With LDA+U, we obtain for ordered Mg0.5Zn0.5O [P4/mmm, #123] (biaxial ε∥ = +1.5%, (001) plane) an energy relative to the unstrained cell of 3.743 meV/atom and a mean in-plane stress, positive in tension of 4.578 GPa. Calculations on SnGeSb2Te5 [Cm] (+2% biaxial strain in the (010) plane, other dimensions held) with PET-OMat-S (machine-learned potential) yield an energy relative to the unstrained cell of 4.548 meV/atom and a mean in-plane stress, positive in tension of 0.993 GPa. Calculations on AsIn3Sb2 [P3m1, #156] (biaxial ε∥ = +0.5%, (0001) plane) with SevenNet-0 (machine-learned potential) yield an energy relative to the unstrained cell of 0.310 meV/atom and a mean in-plane stress, positive in tension of 0.291 GPa. With DFT-r2SCAN, we obtain for C2Ge3S2 [P3, #143] (biaxial ε∥ = +2%, (0001) plane) an energy relative to the unstrained cell of 1.649 meV/atom and a mean in-plane stress, positive in tension of 0.736 GPa. Calculations on ordered Ge0.5Si2.5N4 [I-4, #82] (-3% uniaxial deformation along [110]) with DFT-PBEsol yield an energy relative to the unstrained cell of 9.958 meV/atom and a uniaxial stress, positive in tension of -10.44 GPa. With DFT (LDA), we obtain for SnGeSe2 [Pmn21] (-2.25% biaxial strain in the (010) plane) an energy relative to the unstrained cell of 7.520 meV/atom and a mean in-plane stress, positive in tension of -2.149 GPa. Calculations on CoF4Li [P21/c, #14] (ε = +2% along [010], all other strain components zero) with SevenNet-l3i5 (machine-learned potential) yield an energy relative to the unstrained cell of 0.704 meV/atom and a uniaxial stress, positive in tension of 1.012 GPa. Calculations on ordered Hg0.5Zn0.5Se [P3m1, #156] (+1.5% [11-20]/[1-100] shear strain) with Stillinger-Weber (force field) yield an energy relative to the unstrained cell of 0.475 meV/atom and a shear stress of 0.402 GPa. With DFT-PBEsol, we obtain for CO2Ti2 [I-4m2, #119] (+3% uniaxial deformation along [100]) an energy relative to the unstrained cell of 5.811 meV/atom and a uniaxial stress, positive in tension of 4.810 GPa. With DFT-PBEsol, we obtain for ClI2K3 [P-3m1, #164] (biaxial ε∥ = +1.2%, (11-20) plane) an energy relative to the unstrained cell of 0.798 meV/atom and a mean in-plane stress, positive in tension of 0.272 GPa. Calculations on Mo2Nb [P-3m1, #164] (biaxial ε∥ = +1.2%, (0001) plane) with PET-OMAD-S (machine-learned potential) yield an energy relative to the unstrained cell of 3.473 meV/atom and a mean in-plane stress, positive in tension of 2.962 GPa. Calculations on tetragonal O3SnSr [I4/mcm, #140] (+1.5% uniaxial deformation along [001]) with rigid-ion Morse (force field) yield an energy relative to the unstrained cell of 2.115 meV/atom and a uniaxial stress, positive in tension of 3.311 GPa. Calculations on O4TiV [P-421m, #113] (biaxial ε∥ = +1.5%, (100) plane) with DFT-PBEsol (remark: doubtful) yield an energy relative to the unstrained cell of 4.064 meV/atom. With DFT-PBEsol, we obtain for Br3Cl3Rb2Te [R3m, #160] (+1.5% uniaxial deformation along [11-20]) an energy relative to the unstrained cell of 0.284 meV/atom and a uniaxial stress, positive in tension of 0.223 GPa. Calculations on gamma-InSe (+2% uniaxial deformation along [0001]) with PET-OMat-S+D3(BJ) (machine-learned potential) yield an energy relative to the unstrained cell of 0.949 meV/atom and a uniaxial stress, positive in tension of 0.493 GPa. Calculations on C2N5Nb6W [P3m1, #156] (biaxial ε∥ = +1.5%, (0001) plane) with LAK (remark: doubtful: it includes the strain energy of another functional's geometry) yield an energy relative to the unstrained cell of -20.00 meV/atom.